Q: What does TPSS give for the indium sulfide (11-20) surface [R-3c] (film thickness 13.1 Å) (remark: doubtful: it includes the strain energy of another functional's geometry)?
A: The surface energy σ is 0.5 J m⁻².